Simulation summary

crystal; space group; case; method; ionization energy [eV]; expt.
CdCl2; R-3m, #166; two-dimensional crystal, 4 monolayers; HSE06@PBE; 8.92; -
LiI; Fm-3m, #225; (110)-oriented surface, 6.4 Å thick film; HSE06@PBE; 6.17; LiI (Fm-3m): ionisation energy = 7.3 eV (photoemission threshold)